According to DFT (r2SCAN), Ti5Ir [Cmmm] has a net moment of 0.00 μB per atom.
According to r2SCAN+rVV10, Bi2SbTe3 [P-3m1] has a net moment of 0.00 μB per atom.
According to DFT (r2SCAN), Rh3Se8 [R-3, No. 148] has a net moment of 0.00 μB per atom.
At the r2SCAN+rVV10 level, In3ZnZr2 [I-4m2, No. 119] shows a net moment of 0.00 μB per atom.
According to DFT (r2SCAN), lithium trivanadate [P2_1/m, No. 11] has a net moment of 0.00 μB per atom.
At the DFT (r2SCAN) level, Lu4Zr3O12 [P-1] shows a net moment of 0.00 μB per atom.
At the r2SCAN+rVV10 level, antimony telluride [Pnma, No. 62] shows a net moment of 0.00 μB per atom.
According to DFT (r2SCAN), Ta3SiC [Cmcm, No. 63] has a net moment of 0.00 μB per atom.